First-principles data

At the ωB97M-V//ωB97X-D3(BJ) level, the gas-phase dissociation GaMe(NH2)2 → GaMe(NH2) + NH2 (remark: not checked against measurements) shows a bond dissociation energy at 0 K of 3.88 eV.

At the ωB97M-V//ωB97X-D3(BJ) level, the gas-phase dissociation Sb(SiMe3)3 → Sb(SiMe3)2 + SiMe3 (remark: not checked against measurements) shows a bond dissociation energy at 0 K of 2.81 eV.

At the ωB97M-V//ωB97X-D3(BJ) level, gas-phase HfO(OH) fragmentation yielding HfO and OH (remark: not checked against measurements) shows a bond dissociation energy at 0 K of 4.60 eV.

At the r2SCAN-D4//ωB97X-D3(BJ) level, the gas-phase dissociation Sb(NMe2)3 → Sb(NMe2)2 + NMe2 (remark: not checked against measurements) shows a bond dissociation energy at 0 K of 2.07 eV.

At the CCSD(T)//ωB97X-D3(BJ) level, gas-phase CdO homolysis to Cd and O (remark: not checked against measurements; the neutral has a lower form) shows a bond dissociation energy at 0 K of 0.62 eV.

According to B2GP-PLYP-D3(BJ)//ωB97X-D3(BJ), gas-phase SbCl3(OH2) fragmentation yielding SbCl3 and H2O (remark: not checked against measurements) has a bond dissociation energy at 0 K of 0.29 eV.

At the CCSD(T)//ωB97X-D3(BJ) level, the gas-phase dissociation ZnEtCl → ZnCl + C2H5 (remark: not checked against measurements) shows a bond dissociation energy at 0 K of 3.10 eV.

At the CCSD(T)//ωB97X-D3(BJ) level, the gas-phase dissociation ReO(OMe) → ReO + OCH3 (remark: not checked against measurements; some of this molecule's thresholds have a large triples correction; a ground state's spin is unsure; lacks the spin-orbit correction) shows a bond dissociation energy at 0 K of 4.63 eV.

At the r2SCAN-D4//ωB97X-D3(BJ) level, the gas-phase dissociation BBr3(PMe3) → BBr3 + PMe3 (remark: not checked against measurements) shows a bond dissociation energy at 0 K of 1.54 eV.

According to CCSD(T)//ωB97X-D3(BJ), the gas-phase dissociation SnF2(OH)2 → SnF(OH)2 + F (remark: not checked against measurements) has a bond dissociation energy at 0 K of 4.85 eV.

According to B2GP-PLYP-D3(BJ)//ωB97X-D3(BJ), the gas-phase dissociation InMe(AsH3) → InMe + AsH3 (remark: not checked against measurements) has a bond dissociation energy at 0 K of 0.18 eV.

According to CCSD(T)//ωB97X-D3(BJ), gas-phase BH(OH2) fragmentation yielding BH and H2O (remark: not checked against measurements; a structure keeps a stray imaginary mode; the neutral has a lower form) has a bond dissociation energy at 0 K of 0.21 eV.

At the ωB97M-V//ωB97X-D3(BJ) level, GeH2(GeH3) → GeH(GeH3) + H (gas phase) (remark: not checked against measurements) shows a bond dissociation energy at 0 K of 2.43 eV.

At the r2SCAN-D4//ωB97X-D3(BJ) level, scission of the bond to H in gaseous CH2=CHCN yielding CHCHCN (parent molecule: acrylonitrile) (remark: not checked against measurements) shows a bond dissociation energy at 0 K of 4.60 eV.

At the ωB97M-V//ωB97X-D3(BJ) level, the gas-phase dissociation SnCl2(OMe2) → SnCl2 + Me2O (remark: not checked against measurements) shows a bond dissociation energy at 0 K of 0.76 eV.

According to ωB97M-V//ωB97X-D3(BJ), the gas-phase dissociation C6H5F → Ph + F (parent molecule: fluorobenzene) (remark: not checked against measurements) has a bond dissociation energy at 0 K of 5.52 eV.

At the PBE0-D3(BJ)//ωB97X-D3(BJ) level, gas-phase Cr(CO)2 fragmentation yielding Cr(CO) and CO (remark: not checked against measurements) shows a bond dissociation energy at 0 K of 0.73 eV.

At the r2SCAN-D4//ωB97X-D3(BJ) level, the gas-phase dissociation ZrF(OH)2 → Zr(OH)2 + F (remark: not checked against measurements; a ground state's spin is unsure) shows a bond dissociation energy at 0 K of 6.94 eV.

At the ωB97M-V//ωB97X-D3(BJ) level, the gas-phase dissociation YCl3(NCMe) → YCl3 + MeCN (NCMe: acetonitrile) (remark: not checked against measurements) shows a bond dissociation energy at 0 K of 1.34 eV.

According to B2GP-PLYP-D3(BJ)//ωB97X-D3(BJ), CH2Cl → CHCl + H (gas phase) (remark: not checked against measurements; a ground state's spin is unsure) has a bond dissociation energy at 0 K of 4.38 eV.

At the ωB97M-V//ωB97X-D3(BJ) level, SiF2(NCO) → SiF(NCO) + F (gas phase) (remark: not checked against measurements) shows a bond dissociation energy at 0 K of 4.46 eV.

According to PBE0-D3(BJ)//ωB97X-D3(BJ), the gas-phase dissociation SiH2(OEt) → SiH2 + OEt (remark: not checked against measurements; a structure keeps a stray imaginary mode) has a bond dissociation energy at 0 K of 3.70 eV.

At the PBE0-D3(BJ)//ωB97X-D3(BJ) level, the gas-phase dissociation GeH2Ph → GeHPh + H (remark: not checked against measurements) shows a bond dissociation energy at 0 K of 2.30 eV.

According to r2SCAN-D4//ωB97X-D3(BJ), the gas-phase dissociation TiCl2(OtBu) → TiCl2 + OtBu (remark: not checked against measurements) has a bond dissociation energy at 0 K of 4.74 eV.